monoclinic Mg$_{2}$Cd$_{2}$ZnS$_{5}$ in Cm by GGA-PBEsol => average electronic part of the relative permittivity 5.276, static refractive index n(0) averaged over directions 2.297
TiSnO4 in I41md by LDA => average electronic part of the relative permittivity 5.877, static refractive index n(0) averaged over directions 2.424, birefringence (n$_{e}$ − n$_{o}$) 0.158
Zn2Sn2Se3Te in Cm by r²SCAN (remark: doubtful) => average electronic part of the relative permittivity 8.966, static refractive index n(0) averaged over directions 2.994
tetragonal AcAgOSe in P4/nmm, (110) in-plane biaxial strain of +1.5% by GGA-PBEsol (remark: doubtful) => average electronic part of the relative permittivity 7.513, static refractive index n(0) averaged over directions 2.741
rhombohedral In$_{3}$Ga$_{3}$AlP$_{7}$ in R3m by GGA-PBEsol (remark: doubtful) => average electronic part of the relative permittivity 10.66, mean κ$_{lat}$ (T = 300 K) 29.66 W/m·K, in-plane (⊥ c) lattice thermal conductivity at 300 K 33.85 W/m·K, c-axis lattice thermal conductivity at 300 K 21.28 W/m·K, orientation-averaged phonon thermal conductivity at 300 K for isotopically pure material 30.23 W/m·K, static refractive index n(0) averaged over directions 3.264
monoclinic Cs$_{2}$KNa$_{3}$H$_{4}$F$_{2}$ in C2 by r²SCAN => average electronic part of the relative permittivity 2.562, static refractive index n(0) averaged over directions 1.601
tetragonal Ag$_{2}$GaBTe$_{4}$ in I$\bar{4}$ by GGA-PBEsol (remark: doubtful) => average electronic part of the relative permittivity 12.38, static refractive index n(0) averaged over directions 3.518
rhombohedral BaMgS$_{2}$O$_{8}$ in R$\bar{3}$, (10$\bar{1}$0) in-plane biaxial strain of +1.2% by r2SCAN+D3(BJ)-ATM => average electronic part of the relative permittivity 2.614, static refractive index n(0) averaged over directions 1.617